Simulation summary

compound & symmetry & system & method & remark & E$_{form}$ [eV] \\
\hline
Zr2V2GeSi & P4mm & neutral Ge-on-Zr antisite (5-fold site), 24-atom cell, from the pure elements & PET-OMat-S (machine-learned potential) & - & 3.2 \\
WSeTe & - & neutral Te-on-Se antisite defect in a sheet, 36-atom cell, from the pure elements & PET-OMAD-S (machine-learned potential) & - & 0.7 \\
GeSi2N4 & Pm & neutral Ge vacancy (site 2 of 2), 42-atom cell, from the pure elements & RPBE+D3 & doubtful: it includes the strain energy of another functional's geometry & 8.2 \\
hafnium nitride iodide (HfNI) & - & neutral Hf vacancy defect in a sheet, under -2% of biaxial strain in its plane, 24-atom cell, from the pure elements & revPBE & doubtful: it includes the strain energy of another functional's geometry & 8.2 \\
PtK2Cl4 & P4/mmm, no. 123 & neutral V_{K} defect, relative to the pure elements, supercell of 28 atoms & BLYP & - & 4.4 \\
TiGaCl6 & - & neutral Cl-on-Ga antisite in a sheet, 32-atom cell, from the pure elements & PBE & - & 2.9 \\
TiMo$_{2}$WSe$_{8}$ & P$\bar{6}$m2 & neutral Mo vacancy defect, 36-atom cell, from the pure elements & PBE+D3(BJ) & - & 5.5 \\
NbTaK$_{2}$O$_{6}$ & Fm$\bar{3}$m & neutral Ta vacancy defect, 40-atom cell, from the pure elements & PBEsol & - & 17.9 \\
VMo3N4 & P-3m1 & neutral B interstitial, 32-atom cell, from the pure elements & PET-OMat-S (machine-learned potential) & - & 4.0 \\
BaAg4Sb2 & R-3m & neutral Ag vacancy (10-fold site), 28-atom cell, from the pure elements & PET-MAD-S 1.6 (machine-learned potential) & - & 0.3 \\
AlGaIn2N4 & P3m1, no. 156 & neutral V_{In} defect (site 1 of 2), relative to the pure elements, supercell of 32 atoms & r²SCAN & - & 6.0 \\
Al$_{6}$WTi & C2/m & neutral W-on-Al antisite defect (next to 8 Al, 1 Ti and 3 W), 24-atom cell, from the pure elements & SCAN & doubtful: it includes the strain energy of another functional's geometry & 2.2 \\